Crystal  System  Method  Remark  Result
non-crystalline InGaZnO₄  Ga atom (neighbours O at 1.78, 1.85 and 1.87 Å; H at 1.63 Å; nearest metal Zn at 2.87 Å; 1.63 Å from the defect) at an O vacancy holding one H (charge +1; as H on metal; the missing O was bonded to 2 In, 1 Ga and 1 Zn; nearest metals Ga at 1.7 Å, In at 2.4 Å, Zn at 2.6 Å, In at 2.8 Å and Zn at 3.2 Å)  HSE06 on r²SCAN geometries  such values missed their lab check; a learned potential made the glass  ⁷¹Ga C_Q 11.2 MHz; quadrupole asymmetry parameter η 0.59
amorphous Ga2O3  Ga atom (bonded to 4 O; 3.60 Å from the defect) at an O vacancy holding one H (charge -1; as H on metal; the missing O was bonded to 3 Ga; nearest metals Ga at 1.7 Å, Ga at 1.9 Å, Ga at 2.2 Å, Ga at 2.7 Å and Ga at 3.2 Å)  r²SCAN  such values missed their lab check; a learned potential made the glass; metals trap two of the electrons, and in HSE06 such forms are almost never as stable as charge +1  ⁷¹Ga C_Q 4.1 MHz; quadrupole asymmetry parameter η 0.78
a-In–Ga–Zn–O with cation ratio In:Ga:Zn = 2:1:1  Ga atom (bonded to 4 O; 3.65 Å from the defect) at an O vacancy (charge 0; the missing O was bonded to 1 In, 1 Ga and 1 Zn; nearest metals Ga at 1.5 Å, In at 1.7 Å, Zn at 2.0 Å, Ga at 3.1 Å and Zn at 3.5 Å)  HSE06 on r²SCAN geometries  such values missed their lab check; a learned potential made the glass  ⁷¹Ga C_Q 8.5 MHz
non-crystalline Ga-Zn oxide of metal composition Ga:Zn = 1:5  Ga atom (bonded to 4 O; 3.03 Å from the defect) at an O vacancy holding one H (charge +1; as H on metal; the missing O was bonded to 2 Ga and 1 Zn; nearest metals Ga at 1.7 Å, Zn at 1.8 Å, Ga at 3.0 Å, Zn at 3.5 Å and Zn at 3.5 Å)  r²SCAN  such values missed their lab check; a learned potential made the glass; includes a lasting rearrangement of the glass; the sign means little, as η is near 1  ⁷¹Ga C_Q -12.2 MHz; quadrupole asymmetry parameter η 0.95
amorphous In-Ga-Zn oxide (In:Ga:Zn = 5:1:6)  Ga atom (bonded to 5 O; 2.70 Å from the defect) at interstitial H (charge +1; as a hydroxyl; nearest metals Zn at 2.6 Å, Ga at 2.7 Å, Zn at 2.8 Å, Zn at 2.8 Å and In at 2.9 Å)  HSE06 on r²SCAN geometries  such values missed their lab check; a learned potential made the glass  ⁷¹Ga C_Q 28.4 MHz
non-crystalline In-Ga oxide of metal composition In:Ga = 1:5  Ga atom (bonded to 4 O at 1.85 to 1.88 Å), quenched sample no. 2, free of defects  r²SCAN  such values missed their lab check; a learned potential made the glass  ⁷¹Ga C_Q 12.9 MHz; quadrupole asymmetry parameter η 0.21
a-In–Ga–Zn–O with cation ratio In:Ga:Zn = 2:2:1  Ga atom (bonded to 4 O at 1.81 to 1.95 Å), quenched sample no. 3, free of defects  r²SCAN with semicore states  such values missed their lab check; a learned potential made the glass  ⁷¹Ga C_Q 19.8 MHz
a-In–Ga–Zn–O with cation ratio In:Ga:Zn = 4:2:3  Ga atom (bonded to 4 O; 3.76 Å from the defect) at an O vacancy holding two H (charge 0; as two H on metals; the missing O was bonded to 2 In and 2 Ga; nearest metals Ga at 1.7 Å, Ga at 2.2 Å, In at 2.4 Å, In at 2.4 Å and Zn at 3.6 Å)  HSE06 on r²SCAN geometries  such values missed their lab check; a learned potential made the glass  ⁷¹Ga C_Q -6.5 MHz
a-In–Ga–Zn–O with cation ratio In:Ga:Zn = 1:3:2  Ga atom (bonded to 4 O; 3.59 Å from the defect) at interstitial H (charge -1; as H on metal; nearest metals In at 1.8 Å, Zn at 2.0 Å, In at 2.8 Å, Ga at 2.9 Å and Zn at 3.2 Å)  r²SCAN  such values missed their lab check; a learned potential made the glass; usually not the lowest form at this charge  ⁷¹Ga C_Q 9.5 MHz; quadrupole asymmetry parameter η 0.86
a-In–Ga–Zn–O with cation ratio In:Ga:Zn = 1:1:4  Ga atom (bonded to 4 O at 1.81 to 1.84 Å), quenched sample no. 2, free of defects  r²SCAN with semicore states  such values missed their lab check; a learned potential made the glass  ⁷¹Ga C_Q -12.3 MHz
a-In–Ga–Zn–O with cation ratio In:Ga:Zn = 2:3:1  Ga atom (bonded to 4 O; to 5 O without the defect; 1.99 Å from the defect) at an O vacancy (charge 0; the missing O was bonded to 1 In and 3 Ga; nearest metals In at 1.8 Å, Ga at 2.0 Å, Ga at 2.3 Å, Ga at 2.3 Å and Zn at 3.5 Å)  r²SCAN  such values missed their lab check; a learned potential made the glass  ⁷¹Ga C_Q -25.8 MHz; quadrupole asymmetry parameter η 0.31
non-crystalline Ga-Zn oxide of metal composition Ga:Zn = 5:1  Ga atom (bonded to 5 O; 3.17 Å from the defect) at an O vacancy holding one H (charge -1; as H on metal; the missing O was bonded to 3 Ga; nearest metals Ga at 1.5 Å, Ga at 1.7 Å, Ga at 2.1 Å, Ga at 3.2 Å and Ga at 3.4 Å)  HSE06 on r²SCAN geometries  such values missed their lab check; a learned potential made the glass; metals trap two of the electrons, and in HSE06 such forms are almost never as stable as charge +1  ⁷¹Ga C_Q 20.5 MHz
a-In–Ga–Zn–O with cation ratio In:Ga:Zn = 2:1:2  Ga atom (bonded to 4 O at 1.79 to 1.88 Å), quenched sample no. 3, free of defects  LAK on r²SCAN geometries  such values missed their lab check; a learned potential made the glass  ⁷¹Ga C_Q -17.7 MHz
a-In–Ga–Zn–O with cation ratio In:Ga:Zn = 3:1:2  Ga atom (bonded to 4 O; 3.68 Å from the defect) at an O vacancy holding one H (charge -1; as H on metal; the missing O was bonded to 2 In and 1 Ga; nearest metals Ga at 1.8 Å, In at 2.2 Å, In at 2.4 Å, Ga at 3.4 Å and Zn at 3.5 Å)  r²SCAN  such values missed their lab check; a learned potential made the glass; it may ionize in a larger cell; metals trap two of the electrons, and in HSE06 such forms are almost never as stable as charge +1  ⁷¹Ga C_Q -14.0 MHz; quadrupole asymmetry parameter η 0.66
non-crystalline In-Ga oxide of metal composition In:Ga = 3:1  Ga atom (bonded to 4 O at 1.81 to 1.88 Å), quenched sample no. 3, free of defects  LAK on r²SCAN geometries  such values missed their lab check; a learned potential made the glass  ⁷¹Ga C_Q 20.1 MHz
amorphous In-Ga oxide (In:Ga = 1:1)  Ga atom (bonded to 4 O; to 5 O without the defect; 2.36 Å from the defect) at an O vacancy holding one H (charge +1; as H on metal; the missing O was bonded to 2 In and 2 Ga; nearest metals In at 2.2 Å, Ga at 2.4 Å, Ga at 2.4 Å, In at 2.8 Å and Ga at 3.4 Å)  HSE06 on r²SCAN geometries  such values missed their lab check; a learned potential made the glass  ⁷¹Ga C_Q -18.5 MHz
amorphous In-Ga oxide (In:Ga = 1:2)  Ga atom (bonded to 5 O at 1.89 to 2.03 Å), defect-free, quenched sample 1  r²SCAN  such values missed their lab check; a learned potential made the glass  ⁷¹Ga C_Q 9.8 MHz; quadrupole asymmetry parameter η 0.83
amorphous In-Ga-Zn oxide (In:Ga:Zn = 1:2:1)  Ga atom (bonded to 4 O; 2.95 Å from the defect) at an O vacancy holding one H (charge -1; as H on metal; the missing O was bonded to 1 In, 1 Ga and 1 Zn; nearest metals Ga at 1.7 Å, In at 2.1 Å, Zn at 2.5 Å, Ga at 2.9 Å and Ga at 3.1 Å)  HSE06 on r²SCAN geometries  such values missed their lab check; a learned potential made the glass; it may ionize in a larger cell; metals trap two of the electrons, and in HSE06 such forms are almost never as stable as charge +1  ⁷¹Ga C_Q 18.3 MHz
a-In–Ga–Zn–O with cation ratio In:Ga:Zn = 1:3:6  Ga atom (bonded to 4 O; to 5 O without the defect; 2.19 Å from the defect) at an O vacancy holding one H (charge +1; as H on metal; the missing O was bonded to 2 In, 1 Ga and 1 Zn; nearest metals In at 1.8 Å, Zn at 2.2 Å, Ga at 2.2 Å, In at 2.5 Å and Zn at 3.4 Å)  r²SCAN  such values missed their lab check; a learned potential made the glass; includes a lasting rearrangement of the glass  ⁷¹Ga C_Q 29.5 MHz; quadrupole asymmetry parameter η 0.40
a-In–Ga–Zn–O with cation ratio In:Ga:Zn = 1:4:1  Ga atom (neighbours O at 1.87, 1.88, 2.03 and 2.08 Å; H at 1.56 Å; nearest metal Ga at 2.90 Å; 1.56 Å from the defect) at an O vacancy holding one H (charge -1; as H on metal; the missing O was bonded to 3 Ga; nearest metals Ga at 1.5 Å, Ga at 1.6 Å, Ga at 2.1 Å, Ga at 2.7 Å and Ga at 3.4 Å)  HSE06 on r²SCAN geometries  such values missed their lab check; a learned potential made the glass; metals trap two of the electrons, and in HSE06 such forms are almost never as stable as charge +1  ⁷¹Ga C_Q 37.2 MHz; quadrupole asymmetry parameter η 0.66
a-In–Ga–Zn–O with cation ratio In:Ga:Zn = 4:1:1  Ga atom (bonded to 4 O at 1.85 to 1.91 Å), quenched sample no. 2, free of defects  HSE06 on r²SCAN geometries  such values missed their lab check; a learned potential made the glass  ⁷¹Ga C_Q 32.7 MHz
non-crystalline Ga-Zn oxide of metal composition Ga:Zn = 2:1  Ga atom (bonded to 4 O at 1.83 to 1.90 Å) (the 2nd highest in coupling of 3 such), quenched sample no. 1, free of defects  HSE06 on r²SCAN geometries  such values missed their lab check; a learned potential made the glass; the sign means little, as η is near 1  ⁷¹Ga C_Q -11.3 MHz